| Formula | Symmetry | Case | Theory | Remark | Shortest distance from Al to the nearest Al [Å] | Shortest distance from Al to the nearest Co [Å] | Shortest distance from Co to the nearest Co [Å] |
|---|---|---|---|---|---|---|---|
| cobalt monoaluminide | Pm-3m, cubic | antisite disorder, S = 0.51, where S = 1 is full order and S = 0 a random alloy, magnetic moments started ferromagnetic | DFT-PBEsol | a cell changed shape, which a film might not allow | 2.45 | 2.27 | 2.26 |